| Formula | Case | Functional | Remark | Result |
|---|---|---|---|---|
| Mn substituting for Al at the Σ5 (210)[001] symmetric tilt grain boundary in L12 Al3Sc | substituting for Al 1.9 Å from the boundary plane, one solute atom per 1.12 nm² | r2SCAN | not checked against measurements | solute binding energy relative to a substitutional site in bulk Al3Sc, negative if bound -0.44 eV |
| amorphous oxide with a metal composition of In:Ga:Zn = 1:3:2 | O atom (bonded to 1 In, 1 Ga and 1 Zn; 3.26 Å from the defect) at interstitial H (charge -1; as H on metal; nearest metals Zn at 1.7 Å, Zn at 2.1 Å, Ga at 2.5 Å, In at 3.2 Å and Zn at 3.4 Å) | LAK on r2SCAN geometries | such values missed their lab check; a learned potential made the glass; usually not the lowest form at this charge | ¹⁷O C_Q 5.28 MHz |